Calculations on CuPtCe2Mg4 (#38) ([100], [010] shear strain component = +1.12%) with PET-OMat-S (machine-learned potential) yield an energy relative to the unstrained cell of 0.447 meV/atom and a shear stress of 0.559 GPa.